DFT results

Within PBEsol, LiAgAl2Sn2Se8 (Imm2) (+1% uniaxial strain along [001]) is found to have a computed band-gap energy of 0.16 eV.